| Formula | Symmetry | System | Method | Remark | CBM depth below vacuum [eV] | expt. |
|---|---|---|---|---|---|---|
| Zn2CdMgTe4 | #8 | (010) slab, 4.4 Å thick film | PBE0@PBE | - | 2.5 | - |
| CSi3 | #156 | (11-20) slab, 3.4 Å thick film | DFT (PBE) | - | 4.4 | - |
| PtS2 | #164 | two-dimensional crystal, 1-layer-thick film | HSE06 hybrid DFT | - | 4.4 | - |
| Si3N4 | - | (0001) film, about 7 Å thick, with Sb for the outermost N | HSE06@PBE | - | 3.4 | - |
| SiO2 | - | (100) slab, ~8 Å thick | PBE+D3(BJ) | - | 4.0 | - |
| GaTe | R3m | sheet, 2 layers | SCAN | doubtful | 4.0 | - |
| ordered Mg0.5Zn0.5Se | - | (11-20) slab, ~10 Å thick | revPBE+D3(BJ) | - | 3.4 | - |
| TiO2 | #62 | (010) slab, 9.4 Å thick film | RPBE | - | 4.3 | TiO2 (rutile, P42/mnm): electron affinity = 4 eV (single crystal, derived from Au barrier height, assuming effective mass 9 m0, Au Schottky barrier) |
| ordered MoS0.5Se1.5 | #10 | two-dimensional crystal, 2-layer | LAK | - | 4.2 | - |
| ordered Zr0.5Ti0.5O2 | #4 | (001) slab, 10.3 Å thick film | DFT (PBE) | - | 1.6 | - |
| Li4NF | I41/a | (001) surface, 4.9 Å film | DFT (PBEsol) | - | 1.7 | - |
| LaYO3 | C2/m | (010) surface, 5.7 Å film | HSE06@PBE | - | 1.2 | - |
| AlGaO3 | #161 | (11-20) slab, 9.8 Å thick film | HSE06@PBE | - | 4.4 | - |
| zinc-blende HgSe | #216 | (110) slab, 8.7 Å thick film | HSE06 hybrid DFT | - | 4.5 | - |
| GaS | - | neutral S_Ga in a sheet, 36-atom simulation cell | vdW-DF2 | doubtful | 6.0 | - |
| AgCl | #186 | (10-10) slab, 14.5 Å thick film | HSE06@PBE | - | 4.7 | AgCl (Fm-3m): electron affinity = 3 eV |